We ran HSE06+BSE on SrBi$_2$HfO$_6$ (space group R3, no. 146) and found that its E$_b$ (lowest direct exciton) is 0.512 eV, its optical gap (lowest bright exciton) is 3.852 eV, its energy at which optical absorption first reaches 10 per micrometre is 3.675 eV, its optical reflectance for 589 nm light is 17.30 % and its refractive index at 589 nm is 2.424.
We ran GFN1-xTB (tight binding) on In$_3$Al$_2$P$_5$ (space group R3m, no. 160) (-1% biaxial strain in the (11-20) plane) and found that its strain energy is 1.802 meV atom⁻¹ and its avg. in-plane stress (+ = tension) is -1.218 GPa.